Simulation summary

Cs2MnF6 in P-3m1, +2% biaxial strain in the (0001) plane, other dimensions held
functional: DFT-LDA
remark: doubtful
electron band mass: 7.53 m_0